Simulation summary

According to r2SCAN meta-GGA, interstitial hydrogen in amorphous InGaZnO4 (charge -1, as a hydroxyl whose O is bonded to Ga at 1.88 Å, Zn at 2.27 Å, with the next O 1.78 Å from H) (remark: a learned potential made the glass; this method's wavenumbers just missed their lab check) has a harmonic O-H stretch wavenumber of 3375 cm-1, a O-H bond length of 0.983 Å and a Bader charge of H of 0.60 e.